| Compound | Space group | Method | Result |
|---|---|---|---|
| Au3CsS2 | P-3m1, No. 164 | r2SCAN and r2SCAN+rVV10 | high-frequency dielectric constant ε∞ 5.58; ε_ionic 1.98; refractive index n 2.36; birefringence Δn 0.417; R (below Eg) 0.164; electronic contribution to the polarizability 24.1 Å³ per formula unit |
| PrTm3S6 | P21/m | HSE06 hybrid DFT | high-frequency dielectric constant ε∞ 6.04; refractive index n 2.46; birefringence Δn 0.034; R (below Eg) 0.178; electronic contribution to the polarizability 34.5 Å³ per formula unit |